Simulation summary

Task: estimate the r2SCAN+U result for RhMnO3 (Pna2_1).
Answer: theoretical direct band gap 0.14 eV

Task: estimate the HSE06 result for CdTa2O6 (P42/mnm).
Answer: theoretical direct band gap 4.27 eV

Task: estimate the HSE06 result for ErSbTe3 (R3m) (remark: 4f levels left out).
Answer: theoretical direct band gap 1.07 eV

Task: estimate the HSE06 result for HfLi2S3 (Immm).
Answer: theoretical direct band gap 2.04 eV

Q: What does HSE06 give for Ba4InNbO8 (Cmmm)?
A: The theoretical direct band gap is 4.74 eV.

Task: estimate the HSE06 result for Sc5LiS8 (C2/m).
Answer: theoretical direct band gap 1.46 eV

Q: What does r2SCAN+U+rVV10 give for TiMn2Br6 (P-31m)?
A: The theoretical direct band gap is 2.12 eV.

Q: What does HSE06 give for PtK2S2 (Immm)?
A: The theoretical direct band gap is 3.09 eV.

Q: What does HSE06 give for PbBaF6 (R-3m)?
A: The theoretical direct band gap is 5.32 eV.

Task: estimate the HSE06 result for LuRbTe2 (P-3m1).
Answer: theoretical direct band gap 2.45 eV

Task: estimate the r2SCANh result for MnVCl5 (C2/m).
Answer: theoretical direct band gap 1.97 eV and theoretical density 2.73 g/cc

Task: estimate the HSE06 result for chalcopyrite CdSiAs2 (I-42d).
Answer: theoretical direct band gap 1.43 eV
When CdSiAs2 (I-42d) is measured, the band gap is 1.6 eV.

Q: What does PBE give for FeScSbO6 (P42nm)?
A: The theoretical direct band gap is 0.47 eV.

Task: estimate the HSE06 result for Bi3ThO4F5 (P4).
Answer: theoretical direct band gap 4.73 eV and theoretical band gap including spin-orbit coupling 3.66 eV

Q: What does r2SCAN give for VCaLiO4 (P1)?
A: The theoretical direct band gap is 4.13 eV.

Q: What does HSE06 give for CaSO4 (P2_13)?
A: The theoretical direct band gap is 7.44 eV.

Task: estimate the HSE06 result for CuNaSe (P4/nmm).
Answer: theoretical direct band gap 1.22 eV

Task: estimate the r2SCAN+U result for K2Ti3F11 (Pmm2).
Answer: theoretical direct band gap 1.45 eV

Task: estimate the r2SCAN+D4 result for WAsOF7 (P1).
Answer: theoretical direct band gap 4.44 eV

Task: estimate the HSE06 result for HgBaBr2 (Fm-3m).
Answer: theoretical direct band gap 3.62 eV

Q: What does HSE06 give for Ga2BeTe4 (I-4)?
A: The theoretical direct band gap is 1.89 eV.

Q: What does HSEsol give for CdMg2BaTe4 (I-42m)?
A: The theoretical direct band gap is 1.70 eV, the theoretical density is 5.06 g/cc and the formation energy with respect to competing phases is 107 meV per atom.

Task: estimate the HSE06 result for BiBaK (P-62m).
Answer: theoretical direct band gap 0.52 eV, theoretical density 4.70 g/cc and formation energy with respect to competing phases 73 meV per atom

Task: estimate the r2SCAN0 result for orthorhombic BaCl2 (Pnma).
Answer: theoretical direct band gap 7.38 eV, theoretical density 3.91 g/cc and formation energy with respect to competing phases 7 meV per atom
Experimentally, it has a density of 3.85 g/cm³.